Simulation summary

Sb on the Sn site in a sheet of SnGeSe$_{4}$ (substitution level 1/4) was studied in PET-OMat-S (machine-learned potential), where its substitution energy equals 0.55 eV. B substituting for N (site 3 of 3) in Hf3Zr2TiN6 (P-3m1) (1 in 24) was studied in HSE06 (remark: doubtful: it includes the strain energy of another functional's geometry), where its substitution energy equals 1.86 eV. Bi on the Sb site in Ga$_{4}$GeSb$_{2}$Te (I$\bar{4}$2m, tetragonal) (substitution level 1/10) was studied in HSE06, where its substitution energy equals 0.49 eV. O on the F site in elpasolite Rb$_{2}$NaTiF$_{6}$ (substitution level 1/24) was studied in PBEsol, where its substitution energy equals -0.10 eV.